{"compound": "SrCaAg₂", "system": "thin film exposing the (110) face, ca. 11 Å thick, outermost calcium exchanged for barium", "method": "DFT (r2SCAN)", "density of states within about 0.2 eV of the Fermi energy [states/eV per atom]": 0.855}
{"compound": "Ge₃Si₃N₈", "space_group": "P-6", "system": "C-on-Ge substitution (C_Ge), 1/6 substitution", "method": "DFT (r2SCAN)", "unit-cell edge length a [Å]": 7.650, "unit-cell parameter c [Å]": 2.947, "mean dopant-site bond length (CN = 4) [Å]": 1.532, "relative change in volume per atom [%]": -5.102}
{"compound": "Y₆BiSe₅", "space_group": "C2/m", "system": "neutral B in an interstitial position (Bᵢ), 36-site supercell, all Δμ = 0 relative to the elemental phases", "method": "PET-OMat-S (machine-learned potential)", "defect formation enthalpy ΔHf [eV]": 2.60}
{"compound": "SnPtSSe3", "space_group": "Cm", "system": "sheet, 2 layers", "method": "HSE06+D3", "calculated smallest valence-to-conduction band gap at the same k-point [eV]": 1.890}
{"compound": "Cs₂KCdF₆", "space_group": "C2/m", "system": "neutral F vacancy (V_F) (4-fold site), 30-site supercell, all Δμ = 0 relative to the elemental phases", "method": "GAM", "remark": "doubtful: it includes the strain energy of another functional's geometry", "defect formation enthalpy ΔHf [eV]": 0.41}
{"compound": "TlC₄O₂F₂", "space_group": "P-1", "system": "In-on-Tl substitution (In_Tl), 1/4 substitution", "method": "DFT-PBEsol", "calculated largest energy gap near the Fermi level [eV]": 2.301, "calculated energy gap between occupied and unoccupied states [eV]": 2.301}
{"compound": "Ga4NP2Sb", "space_group": "P3m1", "method": "MACE-MPA-0 (machine-learned potential)", "G_Hill [GPa]": 22.29, "Young's modulus E in the Hill approximation [GPa]": 59.52, "stiffness matrix element C11 [GPa]": 75.59, "stiffness matrix element C12 [GPa]": 42.50, "stiffness matrix element C13 [GPa]": 48.11, "stiffness matrix element C33 [GPa]": 133.9}
{"compound": "Cu₃AgCd₂I₈", "space_group": "C2", "method": "r²SCANh", "remark": "doubtful: it includes the strain energy of another functional's geometry", "ΔH_mix relative to Ag₂CdI₄ (I-42m) and Cu₂CdI₄ (I-42m) [meV per atom]": 1.801}
{"compound": "BaSr₂Fe₂O₆", "space_group": "I4/mmm", "method": "DFT-PBEsol", "remark": "not the ground state", "lowest zone-center optical phonon frequency (negative if imaginary) [cm-1]": 84.11}
{"compound": "ZnGaNO", "space_group": "Pmc21", "method": "hybrid DFT (HSE06)", "volume per atom [Å^3/atom]": 11.7}
{"compound": "PdAu₂Al₆", "space_group": "C2/m", "system": "neutral Al vacancy (V_Al) (next to 6 Al, 2 Au and 2 Pd), 45-site supercell, all Δμ = 0 relative to the elemental phases", "method": "optB88-vdW", "remark": "doubtful: it includes the strain energy of another functional's geometry", "defect formation enthalpy ΔHf [eV]": 1.86}
{"compound": "ZrTaMo₂S₈", "space_group": "P-6m2", "system": "As-on-S substitution (As_S) (site 1 of 4), 1/32 substitution", "method": "MS0", "density of states within about 0.4 eV of the Fermi energy [states/eV per atom]": 0.288}
{"compound": "GaAl₂As₃", "space_group": "Pmn2₁", "system": "(100) slab, thickness t = 10.0 Å", "method": "DFT (LDA)", "remark": "doubtful: it includes the strain energy of another functional's geometry", "surface energy per unit area [J m⁻²]": 0.89}
{"compound": "Ca₃AuIn₃Ge₂", "space_group": "P31m", "system": "neutral H in an interstitial position (Hᵢ), 27-atom supercell", "method": "DFT-PBEsol", "density of states within about 0.4 eV of the Fermi energy [states/eV per atom]": 0.256}
{"compound": "1T-titanium(IV) selenide", "method": "TM", "remark": "doubtful: the average over energy may be far from the value at the Fermi level itself, and can even change the other way", "density of states within about 0.4 eV of the Fermi energy [states/eV per atom]": 0.321}
{"compound": "CuFeSb", "system": "thin film exposing the (100) face, ca. 8 Å thick, outermost copper exchanged for silver", "method": "PBEsol+DMFT", "calculated energy band gap [eV]": 0.00}
{"compound": "Ta11MoMn4Ga8C8", "space_group": "P3m1", "method": "DFT-PBEsol", "unit-cell edge length a [Å]": 6.117, "unit-cell parameter c [Å]": 12.98}
{"compound": "Ta₂Ni₃Zn", "space_group": "P6₃/mmc", "system": "(10-10) slab, thickness t = 12.6 Å", "method": "DFT-PBEsol", "electron work function [eV]": 4.49}
{"compound": "Ni₆BSn₂", "space_group": "Fm-3m", "system": "(111) slab, thickness t = 17.4 Å", "method": "hybrid DFT (HSE06)", "remark": "doubtful: it includes the strain energy of another functional's geometry", "surface energy per unit area [J m⁻²]": 1.42}
{"compound": "ScIn3S6", "space_group": "P21/m", "method": "PBE0", "calculated largest energy gap near the Fermi level [eV]": 2.795, "calculated energy gap between occupied and unoccupied states [eV]": 2.795}
{"compound": "LuAg₂O₄", "space_group": "I4₁/a", "method": "DFT-PBEsol", "heat of formation [eV atom⁻¹]": -1.40}
{"compound": "Ag₃Cu", "space_group": "P4/mmm", "system": "(110) slab, thickness t = 6.0 Å", "method": "EAM (force field)", "surface energy per unit area [J m⁻²]": 0.98}
{"compound": "CeAl", "system": "thin film exposing the (110) face, ca. 9 Å thick, outermost cerium exchanged for lanthanum", "method": "PBEsol+SOC", "density of states within about 0.2 eV of the Fermi energy [states/eV per atom]": 2.356, "largest on-site spin moment [μ_B]": 0.615, "largest absolute orbital contribution to an atom's magnetic moment [μ_B]": 0.398}
{"compound": "CsLi2H3O3", "space_group": "P21/m", "system": "S substituting for O (site 2 of 3), 1 in 12", "method": "hybrid DFT (HSE06)", "remark": "doubtful: the cell isn't fully relaxed", "substitution energy E_sub [eV]": 2.19}
{"compound": "Cd₄Zn₂Se₅Te", "space_group": "Cm", "system": "neutral H in an interstitial position (Hᵢ), 36-atom supercell", "method": "DFT (r2SCAN)", "greatest distance moved by any host atom [Å]": 0.451}
{"compound": "W₄Sn₂Te₇SSe₄", "space_group": "P1", "method": "rev-vdW-DF2", "mean Te–neighbor distance (3 nearest neighbors) [Å]": 2.868}
{"compound": "TaMo", "space_group": "P4/nmm", "method": "r²SCAN+SOC", "density of states within about 0.2 eV of the Fermi energy [states/eV per atom]": 0.658}
{"compound": "Au₄Cu₂Zn₃", "space_group": "C2/m", "system": "(010) slab, thickness t = 7.6 Å", "method": "hybrid DFT (HSE06)", "electron work function [eV]": 4.46}
{"compound": "Hf₄Bi₃Sb₅", "space_group": "Fmm2", "method": "HSE12s+SOC", "ΔH_mix relative to HfSb₂ (P4/nmm) and HfBi₂ (P4/nmm) [meV per atom]": 1.883}
{"compound": "RuIr₂Cu₂Al₄", "space_group": "I-4m2", "system": "(100) slab, thickness t = 6.1 Å", "method": "DFT (r2SCAN)", "electron work function [eV]": 4.42}
{"compound": "SrAg2GaS4", "system": "(100) film, about 10 Å thick (on the ordered crystal's own axes), with Te for the outermost S", "method": "DFT (r2SCAN)", "electron work function [eV]": 5.92}
{"compound": "Ni₃Sn₄", "space_group": "R-3m", "system": "(0001) slab, thickness t = 8.7 Å", "method": "DFT (r2SCAN)", "density of states within about 0.2 eV of the Fermi energy [states/eV per atom]": 0.581}